Calculated properties

When the aqueous cleavage of the Ga-P bond of Ga(OH)2(H2O)-PH2 (a cluster model of GaP) by HF (no further explicit waters, etchant at 1 mol/L, a path on which the metal first binds the new group) is calculated with PBE0-D3(BJ)/SMD//B3LYP-D4 (remark: this method missed its lab check; the metal has fewer neighbors than in many solids, so may react far more easily than its film; the metal may hold too few waters; ωB97M-V's barriers on metals are below measured ones), the Gibbs energy barrier at 25 °C (largest rise from the reactants or any minimum reached first) is 67.9 kJ/mol and the log10 of the Eyring rate per bond in s⁻¹ (25 °C, 1 mol/L of etchant) is 0.9. We ran ωB97M-V/SMD//B3LYP-D4 on the wet-etch step in which liquid water breaks the Si-H bond of the silicon model cluster Si(SiH3)F2-H (model with 3 extra explicit waters, reacting associatively in pure water) (remark: this method missed its lab check) and found that its Gibbs energy barrier at 25 °C (largest rise from the reactants or any minimum reached first) is 64.4 kJ/mol and its log10 of the Eyring rate per bond in s⁻¹ (25 °C, in pure water) is 1.5. We ran PBE0-D3(BJ)/SMD//B3LYP-D4 on aqueous Si-F hydrolysis on post-halogen-etch Si (SiH2(SiH3)-F cluster) with H3O⁺ as the acid (3 additional explicit water molecules, 1 M etchant, associative mechanism) (remark: this method missed its lab check; probably too high, as the hydronium must stay beside the bond) and found that its Gibbs energy barrier at 25 °C (largest rise from the reactants or any minimum reached first) is 71.3 kJ/mol and its log10 of the Eyring rate per bond in s⁻¹ (25 °C, 1 mol/L of etchant) is 0.3. When the aqueous oxidation of the Si-C bond of SiF3-CH3 (a cluster model of a low-k organosilicate) by peracetic acid (microsolvated by 3 additional H2O, c(etchant) = 1 mol/L, oxidation in multiple steps) is calculated with LC-ωPBE-D3(BJ)/SMD//B3LYP-D4 (remark: this method missed its lab check), the Gibbs energy barrier at 25 °C (largest rise from the reactants or any minimum reached first) is 158.2 kJ/mol and the log10 of the Eyring rate per bond in s⁻¹ (25 °C, 1 mol/L of etchant) is -14.9. When the aqueous cleavage of the Ga-O bond of Ga(OH)2(H2O)-OSi(OH)3 (a cluster model of a silicate of Ga) by HCl (3 further explicit waters, etchant at 1 mol/L, its parts already together, a path on which the metal first binds the new group) is calculated with LC-ωPBE-D3(BJ)/SMD//B3LYP-D4 (remark: this method missed its lab check; the metal has fewer neighbors than in many solids, so may react far more easily than its film; the metal may hold too few waters; ωB97M-V's barriers on metals are below measured ones; forms with a further bridge, which can be much lower, were left out), the Gibbs energy barrier at 25 °C (largest rise from the reactants or any minimum reached first) is 31.4 kJ/mol and the log10 of the Eyring rate per bond in s⁻¹ (25 °C, 1 mol/L of preassociated etchant) is 7.3. We ran PBE0-D3(BJ)/SMD//B3LYP-D4 on the aqueous oxidation of the Si-Si bond of SiH(SiH3)2-SiH3 (a cluster model of silicon) by HO2⁻ (3 further explicit waters, etchant at 1 mol/L, multistep oxidation) (remark: this method missed its lab check) and found that its Gibbs energy barrier at 25 °C (largest rise from the reactants or any minimum reached first) is 37.0 kJ/mol and its log10 of the Eyring rate per bond in s⁻¹ (25 °C, 1 mol/L of etchant) is 6.3. We ran ωB97M-V/SMD//B3LYP-D4 on the aqueous cleavage of the B-N bond of B(NH2)(OH)-NHB(NH2)2 (a cluster model of boron nitride) by F⁻ (3 added explicit waters, c(etchant) = 1 mol/L, associative path instead of the lowest path located) (remark: this method missed its lab check) and found that its Gibbs energy barrier at 25 °C (largest rise from the reactants or any minimum reached first) is 99.9 kJ/mol. When the aqueous oxidation of the Si-Si bond of Si(SiH3)2(OH)-SiH3 (a cluster model of silicon) by HOCl (3 further explicit waters, etchant at 1 mol/L, an alternative to the lowest path found, multistep oxidation) is calculated with ωB97M-V/SMD//B3LYP-D4 (remark: this method missed its lab check), the Gibbs energy barrier at 25 °C (largest rise from the reactants or any minimum reached first) is 82.8 kJ/mol. We ran ωB97M-V/SMD//B3LYP-D4 on the aqueous Si(OSiH3)2(OH)-OH + F⁻ reaction (Si–O cleavage, SiO2 cluster model) (3 additional explicit water molecules, 1 M etchant, associative mechanism) (remark: this method missed its lab check) and found that its Gibbs energy barrier at 25 °C (largest rise from the reactants or any minimum reached first) is 87.6 kJ/mol, its log10 of the Eyring rate per bond in s⁻¹ (25 °C, 1 mol/L of etchant) is -2.6 and its log10 of the second-order Eyring rate constant per bond in L mol⁻¹ s⁻¹ (25 °C, dilute limit) is -2.6. We ran ωB97M-V/C-PCM//B3LYP-D4 on the Ge–O bond-breaking reaction in aqueous OH⁻ etching of SiGe oxide, modeled by the Ge(OH)3-OSiH3 cluster (3 added explicit waters, c(etchant) = 1 mol/L, associative path instead of the lowest path located) (remark: this method missed its lab check) and found that its Gibbs energy barrier at 25 °C (largest rise from the reactants or any minimum reached first) is 32.4 kJ/mol. When the aqueous cleavage of the Si-H bond of Si(SiH3)(CH3)(OH)-H (a cluster model of silicon with carbon) by HF (3 additional explicit water molecules, 1 M etchant, associative mechanism) is calculated with LC-ωPBE-D3(BJ)/SMD//B3LYP-D4 (remark: this method missed its lab check), the Gibbs energy barrier at 25 °C (largest rise from the reactants or any minimum reached first) is 74.5 kJ/mol and the log10 of the Eyring rate per bond in s⁻¹ (25 °C, 1 mol/L of etchant) is -0.3. We ran r²SCAN-D4/SMD//B3LYP-D4 on the aqueous cleavage of the Si-N bond of Si(NH2)-NH at a corner of the cage Si4(NH)6, whose other corners bear H (a cluster model of silicon nitride) by water (extra explicit H2O: 3, medium: pure water, mechanism: direct with no adduct, not the lowest path found) (remark: this method missed its lab check; ωB97M-V's Si-N barriers are far below those from measured etch rates) and found that its Gibbs energy barrier at 25 °C (largest rise from the reactants or any minimum reached first) is 74.6 kJ/mol.